Calculated properties

Q: What does HSE06 give for triclinic sodium orthosilicate (Na4SiO4) (space group P-1, #2)?
A: The computed least direct gap is 5.13 eV.

Task: estimate the r2SCAN result for tetragonal AgInSiS4 (space group I-4, #82).
Answer: net magnetic moment 0.0 μB per atom

Task: estimate the HSE06 result for Li2CaSiO4 (space group I-42m).
Answer: net magnetic moment 0.0 μB per atom

Q: What does a learned potential, Reuss's bound at 300 K, on a structure that the potential relaxed and DFT didn't give for ScZr5N6 (space group C2/m)?
A: The Reuss bulk modulus at 300 K by a learned potential is 256.9 GPa.

Q: What does r2SCAN, Reuss's bound at 300 K give for tetragonal RhCu8 (space group I4/mmm, #139)?
A: The Reuss bulk modulus at 300 K by r2SCAN is 162.5 GPa.

Task: estimate the r2SCAN result for cubic LiNi4Sb12 (space group Im-3, #204).
Answer: net magnetic moment 0.0 μB per atom

Q: What does PBEsol+DMFT at 600 K with U = 3.4 eV and J = 0.48 eV, paramagnetic give for orthorhombic La2RuN3 (space group Immm, #71) (u: 3.4, j: 0.48, double counting: following, bands: pbesol, kelvin: 600)?
A: The paramagnet's gap by DMFT is 0.0 eV, the mass enhancement by DMFT is 1.24, the electronic heat capacity coefficient γ by DMFT, per formula unit is 13.4 mJ/(mol K²), the paramagnet's largest lasting local moment along one axis by DMFT is 0.38 μB and the largest instantaneous local moment along one axis by DMFT is 1.61 μB.

Task: estimate the diffusion Monte Carlo on cohesion (with LDA's fixed nodes) result for trigonal K3I2Br (space group P-3m1, #164).
Answer: cohesive energy by diffusion Monte Carlo 2.98 eV per atom